Calculated properties

## titanium at a Σ7 (321)[1̄11] symmetrical tilt grain boundary in face-centered cubic rhodium, on Rh sites, solute coverage 1.23 atoms/nm²
DFT-r2SCAN results
remark: the solute's site lies off the boundary plane
shortest Ti-Rh distance: 2.60 Å
Bader charge of the Ti solute: 1.56 e
expansion normal to the boundary, relative to the clean one: 0.01 Å